Formula  Symmetry  Case  Theory  Remark  Threshold defect concentration (lowering the lattice thermal conductivity at 300 K by 10%) [cm⁻³]  Threshold defect concentration (lowering the lattice thermal conductivity at 300 K by 50%) [cm⁻³]
3C-SiC  F-43m, cubic  Cl substituting for C (Cl_{C}), charge +1, no free-carrier scattering  HSE06 (partly with r2SCAN force constants) + T-matrix and Boltzmann transport  the same calculation in r2SCAN missed its lab check on dopants that give free carriers; the defect's scattering is probably a little low; may not be converged in the phonon mesh; from a small supercell, whose images affect the defect strongly  3.2e+18  7.1e+19